Simulation summary

With rev-vdW-DF2, we obtain for a nanosheet of alpha-germanium selenide (space group Pnma) (thickness 1 layer) (remark: doubtful) a mean electron effective mass of 0.19 m_e.

With TPSS, we obtain for a nanosheet of BiSb3Se2Te4 a mean electron effective mass of 0.10 m_e.

With WC, we obtain for KLaTi2O6 (space group Fm-3m) a mean electron effective mass of 0.54 m_e.

Calculations on Sc9Al2InN12 (space group C2/m) with DFT-PBEsol (remark: doubtful) yield a mean electron effective mass of 0.33 m_e.

Calculations on ordered Mg0.2Zn0.8Se0.2Te0.8 (space group Imm2) with DFT-PBE yield a mean electron effective mass of 0.10 m_e.

With PBE+D3(BJ), we obtain for ordered In0.75Ga0.25Se (space group Pm) a mean electron effective mass of 0.07 m_e.

Calculations on Ti3VO8 (space group Cm) with DFT (r2SCAN) (remark: doubtful: the gap is so narrow that the bands may be inverted) yield a mean electron effective mass of 1.57 m_e.

With r2SCAN+D3(BJ), we obtain for ordered Sc0.4In0.2Al0.2Ga0.2N (space group Cm) a mean electron effective mass of 0.58 m_e.

With rev-vdW-DF2, we obtain for In6Se5S (space group Cm) (remark: doubtful: the gap is so narrow that the bands may be inverted) a mean electron effective mass of 0.05 m_e.

With DFT (r2SCAN), we obtain for ScSbSe2Te (space group R3m) a mean electron effective mass of 0.78 m_e.

Calculations on HfZr2SnO8 (space group P-1) with rSCAN yield a mean electron effective mass of 0.57 m_e.

With DFT (r2SCAN), we obtain for Al2GaTe2S2 (space group Pm) a mean electron effective mass of 0.70 m_e.

Calculations on InGa2Al3P6 (space group Cm) with rev-vdW-DF2 (remark: doubtful) yield a mean electron effective mass of 0.36 m_e.

With PBE+D3(BJ), we obtain for YTaCl8 (space group P2) (remark: doubtful) a mean electron effective mass of 2.58 m_e.

With DFT-PBEsol, we obtain for ordered Ba0.5Sr0.5Hf0.75Zr0.25O3 (space group P4mm) a mean electron effective mass of 0.47 m_e.

Calculations on La4SeSO12 (space group C2) with DFT-PBEsol yield a mean electron effective mass of 1.18 m_e.

With DFT-PBEsol, we obtain for MgZnSiS4 (space group Imma) a mean electron effective mass of 0.52 m_e.

With DFT-PBEsol, we obtain for Rb2CaHfSe4 (space group C2/m) a mean electron effective mass of 0.47 m_e.

With DFT-PBE, we obtain for PbMg2S3O12 (space group P6_3/m) a mean electron effective mass of 1.60 m_e.

Calculations on ScInAlN3 (space group P3m1) with DFT-PBEsol yield a mean electron effective mass of 0.53 m_e.

With r2SCAN+rVV10, we obtain for a nanosheet of α-molybdenum ditelluride (thickness 1 layer) a mean electron effective mass of 0.52 m_e.

Calculations on Sc4AlInN6 (space group Cmmm) with vdW-DF-cx (remark: doubtful) yield a mean electron effective mass of 0.25 m_e.

Calculations on Cs2H4AsPO8 (space group Pm) with AM05 yield a mean electron effective mass of 0.59 m_e.

Calculations on a nanosheet of magnesium indium selenide (space group R-3m) (2 ML) with PBE+D3(BJ) yield a mean electron effective mass of 0.12 m_e.

Calculations on corundum-type lutetium sulfide with rVV10 (remark: doubtful) yield a mean electron effective mass of 0.93 m_e.

Calculations on SnGe2Si7 (space group P1) with r2SCAN+SOC yield a mean electron effective mass of 0.26 m_e.

Calculations on zirconium nitride bromide (space group R-3m) with DFT (LDA) yield a mean electron effective mass of 0.87 m_e.

With vdW-DF-cx, we obtain for BiSbSe2Te (space group C2/m) (remark: doubtful: the gap is so narrow that the bands may be inverted) a mean electron effective mass of 0.11 m_e.

Calculations on HfThSi2O8 (space group I-4m2) with DFT-PBEsol yield a mean electron effective mass of 1.70 m_e.

Calculations on a sheet of BAs (space group P3m1) (2 layers) with GLLB-SC yield a mean electron effective mass of 0.33 m_e.

With DFT-PBE, we obtain for ordered Hf0.25Zr0.75O2 (space group P1) a mean electron effective mass of 1.62 m_e.

With DFT-PBE, we obtain for ordered Ba0.25Sr0.25Ca0.5F2 (space group P2/m) a mean electron effective mass of 0.53 m_e.